According to HSE06, KGe₃AsP₂ (space group Pmc2₁, No. 26) has a computed minimum direct band gap of 1.93 eV and a computed E_g (with SOC) of 1.62 eV.